{"formula": "hcp Ru", "sg": "P63/mmc, #194", "case": "substitutional Zn impurity, sublattice concentration 1/36", "xc": "PBEsol", "substitution energy [eV]": 0.56}
{"formula": "Al2 La1 Sc1", "sg": "Fm-3m, #225", "case": "Mn replacing Sc, sublattice concentration 1/8", "xc": "HSE06", "substitution energy [eV]": 0.88}